First-principles data

With LDA, we obtain for a sheet of AlSb (R-3m) (1 layer) a DOS within ~0.2 eV of EF of 0.473 states/eV per atom. With r²SCAN, we obtain for a (0001) slab of D019 Fe3Ga (P6_3/mmc) (4.1 Å thick film) a DOS within ~0.2 eV of EF of 0.829 states/eV per atom, a spin polarization near EF of -54.24 % and a highest spin magnetic moment among all atomic sites of 2.770 μ_B. Calculations on a (001)-oriented slab of molybdenum digermanide (thickness ≈ 8 Å, As substituted for the outermost Ge) with r²SCAN (remark: doubtful) yield a DOS within ~0.2 eV of EF of 0.657 states/eV per atom. With GGA-PBE, we obtain for L10 MnGa (P4/mmm) a DOS within ~0.2 eV of EF of 0.476 states/eV per atom, a Fermi-surface average of vF of 5.171 10⁵ m/s, a spin polarization near EF of -27.69 % and a highest spin magnetic moment among all atomic sites of 2.533 μ_B. Calculations on a (010) slab of orthorhombic MoNb (Cmmm) (4.5 Å thick film) with GGA-PBE yield a DOS within ~0.2 eV of EF of 1.264 states/eV per atom. Calculations on a (11-20) slab of rhombohedral CoFeSi4 (R-3m) (7.5 Å thick film) with GGA-PBE (remark: doubtful) yield a DOS within ~0.2 eV of EF of 0.635 states/eV per atom. Calculations on a (001) slab of B1 yttrium monoselenide (17.1 Å thick film) with optB86b-vdW yield a DOS within ~0.2 eV of EF of 0.466 states/eV per atom. With GGA-PBEsol, we obtain for the (10-10) surface of Hf2S (P63/mmc) (8.7 Å film) a DOS within ~0.2 eV of EF of 0.880 states/eV per atom. Calculations on a (100) slab of orthorhombic nickel germanide (Pnma) (5.4 Å thick film) with LDA yield a DOS within ~0.2 eV of EF of 0.661 states/eV per atom. Calculations on hexagonal gallium selenide (P6_3/mmc) with LDA yield a DOS within ~0.2 eV of EF of 0.316 states/eV per atom. Calculations on a (010) slab of orthorhombic Si4TiV (Amm2) (3.5 Å thick film) with optB88-vdW yield a DOS within ~0.2 eV of EF of 1.148 states/eV per atom. Calculations on a (010) slab of orthorhombic CoSiV (Pnma) (3.6 Å thick film) with GGA-PBE (remark: doubtful) yield a DOS within ~0.2 eV of EF of 0.919 states/eV per atom. With RPBE, we obtain for a (100) slab of orthorhombic platinum silicide (Pnma) (11.2 Å thick film) a DOS within ~0.2 eV of EF of 0.277 states/eV per atom. Calculations on monoclinic NbS4V (Pm) with PBE+D3(BJ) yield a DOS within ~0.2 eV of EF of 0.608 states/eV per atom, a spin polarization near EF of -35.12 % and a highest spin magnetic moment among all atomic sites of 0.844 μ_B. Calculations on a (111)-oriented slab of gold (thickness ≈ 7 Å) with LDA yield a DOS within ~0.2 eV of EF of 0.319 states/eV per atom. Calculations on a (110)-oriented slab of NbPdY (thickness ≈ 9 Å, Ag substituted for the outermost Pd) with GGA-PBEsol yield a DOS within ~0.2 eV of EF of 1.268 states/eV per atom.